Simulation summary

The V_Ti–Br complex in pentatitanium trisilicide (#193) (energetically most favorable Ti site, Br adjacent to 5 Ti and 3 Si, including the cost of creating the vacancy, relative to gas-phase Br2 and elemental Ti) was studied in r²SCAN+rVV10 on rescaled r²SCAN geometries (remark: not checked against measurements), where its E_sol (no ZPE) equals 2.14 eV and its ZPE-corrected solution energy (ZPE from r2SCAN) equals 2.17 eV.
The reaction Ca-O + HF → Ca-F + H-O of one molecule with one Ca-O bond in CaMgSi2O6 with an amorphous structure (for cleavage of one typical Ca–O bond of length 2.43 Å, Ca center bound to 7 O, departing O bound to 1 Si and 3 Ca, angles at O of 105°, 110° and 117° to the bond) was studied in PBE0-D3(BJ) on r²SCAN+rVV10 geometries (remark: a learned potential made the glass), where its calculated Eg(Γ) before the molecule arrives equals 6.59 eV, its calculated Γ-point band gap of the supercell in the pre-reaction complex equals 6.56 eV, its calculated Γ-point band gap of the cell at the transition state equals 6.59 eV and its calculated product-state energy gap of the cell at the Gamma point equals 6.62 eV.